{"formula": "ordered NiBr0.5Cl1.5", "sg": "P-1", "case": "P-1 ordered phase, 43% dissimilar pairs", "xc": "r²SCAN", "remark": "doubtful: it includes the strain energy of another functional's geometry", "energy relative to the P1 ordering with 50% unlike pairs [meV/atom]": 0.829}
{"formula": "barium copper sulfur fluoride", "sg": "P4/nmm", "xc": "GGA-PBEsol", "remark": "without LO-TO splitting", "highest Γ-point phonon frequency [cm^-1]": 298}
{"formula": "Ti3Te4", "sg": "C2/m", "xc": "r²SCAN", "remark": "doubtful: it includes the strain energy of another functional's geometry", "heat of formation [eV/atom]": -0.82}
{"formula": "C7H5P", "sg": "Pc", "case": "at p = 1 GPa", "xc": "HSE06+D3", "computed direct band gap [eV]": 3.942}